Simulation summary

Pd solute in cubic NiAl (No. 221) (rich conditions defined by equilibrium with the elemental solids or by vacancy formation energies falling to zero, other intermetallic or compound phases disregarded) was studied in DFT (r2SCAN) (remark: this method missed its lab check; this route is in doubt), where its equilibrium activation energy Q for diffusion via Ni vacancies in the Ni-rich limit, measured from its lowest-energy site equals 3.93 eV, its Ni-rich equilibrium activation enthalpy of diffusion via V_Al, with its most stable site as the zero of energy equals 3.04 eV, its Al-rich equilibrium activation enthalpy of diffusion via V_Ni, with its most stable site as the zero of energy equals 2.73 eV and its equilibrium activation energy Q for diffusion via Al vacancies in the Al-rich limit, measured from its lowest-energy site equals 6.07 eV.